crystal	case	method	remark	length of the shortest Ga–S bond at the 6-coordinated Ga site [Å]	maximum Ga–S bond length for Ga with coordination number 6 [Å]
α-In$_{2}$Se$_{3}$-like monolayer Ga$_{2}$S$_{3}$	at -2% biaxial strain, uniform polarization reversal at fixed lattice, at the transition state	r²SCAN+rVV10	not checked against measurements	2.21	3.40